Computed values

4H-silicon carbide, As_{Si}, 4H polytype, quasi-cubic (k) Si site, charge +1, no free-carrier scattering, 1e20 defects/cm³, averaged over directions
functional: r²SCAN + T-matrix and Boltzmann transport
remark: this method missed its lab check on dopants that give free carriers; the defect's scattering is probably a little low
κ_lat at 300 K with boundary scattering (L = 20 nm): 26.3 W/m-K
κ_lat at 300 K with boundary scattering (L = 100 nm): 58.3 W/m-K
κ_lat at 300 K with boundary scattering (L = 1000 nm): 112 W/m-K